CH$_{3}$OH(ads) → CH$_{2}$OH(ads) + H(ads) on Ru(0001) at a CH$_{3}$ precoverage of 5.9 nm⁻², slab cell with a surface area of 1.02 nm² by harmonic transition-state theory on RPBE//rev-vdW-DF2 (remark: the reactant is unbound in this method, so this means little) → log10 of the forward rate constant in s⁻¹ (200 °C) 3.7, log10 of the forward rate constant in s⁻¹ (300 °C) 5.1, log10 of the forward rate constant in s⁻¹ (400 °C) 6.2
ligand swap between (cod)Pt(CH$_{3}$)$_{2}$ and SiCl$_{4}$ in the gas phase, forming (cod)Pt(CH$_{3}$)Cl + SiCl$_{3}$CH$_{3}$, cod: 1,5-cyclooctadiene by r²SCAN-D4//ωB97X-D3(BJ) (remark: not checked against measurements; part of the path wasn't followed, so the barrier may be higher) → activation enthalpy at 298 K (from separated reactants, singlet path) 126.4 kJ/mol
α-cristobalite SiO2(101) with 4.9 single silanols per nm², band of the O-H stretch of weakly hydrogen-bonded OH bonded to Si (one mode per cell) at the reacting site before the step O-Hf(C5H5)(NMe2)(OH)* + H2O → O-Hf(C5H5)(OH)2* + HNMe2 (earlier: HfCp(NMe2)3 binds at O-H and loses NMe2 as HNMe2, then H2O replaces the grafted group's NMe2 with OH, releasing HNMe2), 1.6 nm² cell by r²SCAN+rVV10 (remark: not checked against measurements) → infrared intensity (per cell, field normal to the surface) 99 km/mol
interstitially incorporated In in amorphous HfO$_{2}$, charge state +2, E$_{F}$ at midgap, averaged over the lowest-energy site of each cell by DD-PBE0 on r²SCAN geometries (remark: not checked against measurements; a learned potential made the glass; charge or spin leaves the guest in some cells; the glass settled further in some cells) → solution energy (against a free In atom) -1.10 eV
Si(110)/SiO$_{2}$/HfO$_{2}$ stack, Hf atom (bonded to 5 O at 1.87 to 2.17 Å; 2.2 Å from the defect's centre; 0.4 Å into the amorphous SiO2 from the SiO2/HfO2 interface nearest the channel's upper face) at an O vacancy (charge +2; 1.5 Å into the amorphous HfO2 from the SiO2/HfO2 interface nearest the channel's upper face) in a stack by hybrid DFT (HSE06) (remark: one small model of the interface) → intrinsic-atomic-orbital (IAO) charge of Hf (ground state) 1.69 e
reaction 3 MoO2Br2(g) + 8 CH3OH(g) → Mo(s) + 2 MoOBr3(g) + 8 HCHO(g) + 4 H2(g) + 4 H2O(g) by ωB97M-V with measured sublimation enthalpies (remark: this method missed its lab check) → reaction enthalpy at 298 K 6.12 eV
Ge(100)-(2×1), with one OH and one H on each dimer, and every OH on the same side of the row, surface O atom (bonded to Ge, and to Si of the adsorbate; 0.1 Å above the adsorbate-free surface's top heavy atom) beside the adsorbed product of the step O-H* + SiH(NMe2)3 → O-SiH(NMe2)2* + HNMe2, coverage 0.78 per nm² by HSE06 ΔSCF on r²SCAN+rVV10 geometries (remark: its lab check passed, but had no case like this; the product may have lower forms) → core-level O 1s binding energy (from the vacuum level of the adsorbate-free surface, calibrated to one measured line) 535.43 eV
non-crystalline InGaZnO$_{4}$ formed by cooling at 3 kelvin per picosecond, Zn atom (bonded to 4 O; 2.36 Å from the defect) at an O vacancy with one H 4.4 Å away (charge +1; as H on metal; the missing O was bonded to 2 Ga and 1 Zn; the metals nearest to the vacant site are Ga at 1.8 Å, Ga at 2.0 Å, Zn at 2.7 Å, Zn at 2.9 Å and Zn at 3.2 Å) by LAK on r²SCAN geometries (remark: such values missed their lab check; a learned potential made the glass) → quadrupole coupling C_Q of ⁶⁷Zn 34.8 MHz